DFT results

compound & symmetry & method & remark & result & expt. \\
\hline
In$_7$PAs$_6$ & R3m & MACE-MPA-0 (machine-learned potential) & - & second-order elastic constant C$_{44}$ 18.56 GPa; ν$_{VRH}$ 0.327; empirically estimated Vickers hardness 3.248 GPa; polycrystalline longitudinal elastic wave velocity v$_l$ 4.004 km/s; transverse sound velocity v$_t$ of the polycrystalline aggregate 2.032 km/s; Debye temperature from elastic constants 220.1 K & - \\
Mn$_3$Co$_4$Sn$_2$ intermetallic & P$\bar{3}$m1 & PET-OMat-S (machine-learned potential) & - & second-order elastic constant C$_{44}$ 55.45 GPa; ν$_{VRH}$ 0.304; polycrystalline longitudinal elastic wave velocity v$_l$ 5.119 km/s; transverse sound velocity v$_t$ of the polycrystalline aggregate 2.714 km/s; Debye temperature from elastic constants 379.3 K & - \\
Nb3ZrBi2P2 & P3m1 & PET-OMat-S (machine-learned potential) & - & second-order elastic constant C$_{44}$ 77.37 GPa; ν$_{VRH}$ 0.314; polycrystalline longitudinal elastic wave velocity v$_l$ 4.643 km/s; transverse sound velocity v$_t$ of the polycrystalline aggregate 2.419 km/s; Debye temperature from elastic constants 294.4 K & - \\
4H-SiC & P63mc & GFN1-xTB (tight binding) & - & second-order elastic constant C$_{44}$ 114.0 GPa; ν$_{VRH}$ 0.229; empirically estimated Vickers hardness 20.39 GPa; polycrystalline longitudinal elastic wave velocity v$_l$ 11.41 km/s; transverse sound velocity v$_t$ of the polycrystalline aggregate 6.768 km/s; Debye temperature from elastic constants 994.6 K & C44 163 GPa (4H, 300 K), Poisson's ratio 0.14 (4H, single crystal, 298 K), Knoop hardness 23.9 GPa (4-layer polytype, ceramic, 300 g load, mixed 4H/6H, powder with 0.98 wt% O, 3.12 g/cm3), longitudinal speed of sound 13.5 km/s (4H), Debye temperature 1300 K (4H, 300 K); SiC (phase not stated): transverse speed of sound 7.3 km/s \\
MoPd3 & P63/mmc & PET-OMat-S (machine-learned potential) & - & second-order elastic constant C$_{44}$ 63.12 GPa; ν$_{VRH}$ 0.338; polycrystalline longitudinal elastic wave velocity v$_l$ 5.263 km/s; transverse sound velocity v$_t$ of the polycrystalline aggregate 2.604 km/s; Debye temperature from elastic constants 351.8 K & - \\
NiPd$_3$ intermetallic & P4/nmm & PET-OMat-S (machine-learned potential) & - & second-order elastic constant C$_{44}$ 76.32 GPa; ν$_{VRH}$ 0.363; polycrystalline longitudinal elastic wave velocity v$_l$ 4.609 km/s; transverse sound velocity v$_t$ of the polycrystalline aggregate 2.136 km/s; Debye temperature from elastic constants 295.7 K & - \\
MnPb2 & I4/mcm & r2SCAN & not the ground state; doubtful & second-order elastic constant C$_{44}$ 20.08 GPa; highest Γ-point phonon frequency of the simulation cell 171.3 cm⁻¹; M$_{orb}$ for the most magnetic atomic species 0.047 Bohr magnetons; ν$_{VRH}$ 0.310; polycrystalline longitudinal elastic wave velocity v$_l$ 2.649 km/s; transverse sound velocity v$_t$ of the polycrystalline aggregate 1.389 km/s & - \\
TaCu2Al & P4/mmm & PET-OMat-S (machine-learned potential) & - & second-order elastic constant C$_{44}$ 120.0 GPa; ν$_{VRH}$ 0.314; polycrystalline longitudinal elastic wave velocity v$_l$ 4.889 km/s; transverse sound velocity v$_t$ of the polycrystalline aggregate 2.548 km/s; Debye temperature from elastic constants 352.1 K & - \\